r2SCAN + T-matrix and Boltzmann transport predicts that W at the C position in 4H-SiC [P6₃mc] (4H polytype, C(h) site, +3 charge state, 1 unpaired electron, off-site W akin to an interstitial adjacent to a vacancy, 1×10^20 cm⁻³ defects, no phonon–carrier scattering) (remark: this method missed its lab check on dopants that give free carriers; the defect's scattering is probably a little low; leaves out scattering by the defect's spin or reorientation) has a mean defect-induced phonon scattering rate at 2 THz of 9.4 ns⁻¹, a mean defect-induced phonon scattering rate at 3 THz of 100 ns⁻¹, a mean defect-induced phonon scattering rate at 4 THz of 250 ns⁻¹, a mean defect-induced phonon scattering rate at 6 THz of 250 ns⁻¹, a mean defect-induced phonon scattering rate at 8 THz of 240 ns⁻¹ and a mean defect-induced phonon scattering rate at 12 THz of 210 ns⁻¹. HSE06 (partly with r2SCAN force constants) + T-matrix and Boltzmann transport predicts that Ta on In's site in wurtzite InN [P63mc] (charge +2, no free-carrier scattering, 1e20 defects/cm³) (remark: the same calculation in r2SCAN missed its lab check on dopants that give free carriers; the defect's scattering is probably a little low; from a small supercell, whose images affect the defect strongly) has a mean defect-induced phonon scattering rate at 0.5 THz of 0.012 ns⁻¹, a mean defect-induced phonon scattering rate at 1 THz of 0.21 ns⁻¹, a mean defect-induced phonon scattering rate at 1.5 THz of 1.2 ns⁻¹, a mean defect-induced phonon scattering rate at 2 THz of 4.2 ns⁻¹, a mean defect-induced phonon scattering rate at 3 THz of 21 ns⁻¹ and a mean defect-induced phonon scattering rate at 4 THz of 26 ns⁻¹. HSE06 (partly with r2SCAN force constants) + T-matrix and Boltzmann transport predicts that Mg at the Ga position in ZnInGaO₄ [R3m] (ordered host, 1×10²⁰ defects per cm³ in charge state -1, excluding free-carrier scattering) (remark: the same calculation in r2SCAN missed its lab check on dopants that give free carriers; the defect's scattering is probably a little low; the real, disordered material conducts heat much less well) has a mean defect-induced phonon scattering rate at 1.5 THz of 0.43 ns⁻¹. PBEsol (partly with r2SCAN force constants) + T-matrix and Boltzmann transport gives Ru at the Al position in cubic AlP (1×10²⁰ cm⁻³ of defects in the +1 charge state, neglecting phonon-carrier scattering) (remark: the same calculation in r2SCAN missed its lab check on dopants that give free carriers; the defect's scattering is probably a little low) a mean defect-induced phonon scattering rate at 1 THz of 0.34 ns⁻¹, a mean defect-induced phonon scattering rate at 1.5 THz of 2.2 ns⁻¹, a mean defect-induced phonon scattering rate at 2 THz of 12 ns⁻¹, a mean defect-induced phonon scattering rate at 3 THz of 130 ns⁻¹, a mean defect-induced phonon scattering rate at 4 THz of 66 ns⁻¹ and a mean defect-induced phonon scattering rate at 6 THz of 61 ns⁻¹.